Fe3Nb3SbTe3 (R3m); r2SCAN+rVV10; total magnetic moment per atom 0.0 μ_B/atom
monoclinic ordered AuBr₀.₅Cl₀.₅ (C2/m); r2SCAN+rVV10; total magnetic moment per atom 0.0 μ_B/atom
Cs2SrBr2Cl2 (I212121); r2SCAN+rVV10; total magnetic moment per atom 0.0 μ_B/atom
rhombohedral KLuO₂ (R3̄m); r2SCAN+rVV10; total magnetic moment per atom 0.0 μ_B/atom
rhombohedral SrVI₆ (R3); r2SCAN+rVV10; total magnetic moment per atom 0.1 μ_B/atom
Au3Zn (I4/mcm); r²SCAN; total magnetic moment per atom 0.0 μ_B/atom
triclinic Hg₃Au₂S₄ (P1̄); r2SCAN+rVV10; total magnetic moment per atom 0.0 μ_B/atom
Rb3Au3PbSb (R3m); GGA-PBE; total magnetic moment per atom 0.0 μ_B/atom
RbNaMg3O4 (Cm); r²SCAN; total magnetic moment per atom 0.0 μ_B/atom
tetragonal CuMnBr₄ (I4̄); HSE; total magnetic moment per atom 0.7 μ_B/atom
Rb2TiI6 (P-3m1); r2SCAN+rVV10; total magnetic moment per atom 0.0 μ_B/atom
tetragonal Pt₃Ag (I4/mmm); r²SCAN; total magnetic moment per atom 0.2 μ_B/atom